Calculated properties

Al3PAs2 in I-4m2, #119 (at 3 GPa) was studied in HSE06 hybrid DFT, where its calculated band gap equals 2.07 eV.
Ir6SiGe in I-42m, #121 (+2.25% uniaxial strain along [001], other dimensions held) was studied in HSE06 hybrid DFT (remark: without LO-TO splitting), where its top zone-centre optical mode equals 384 cm-1.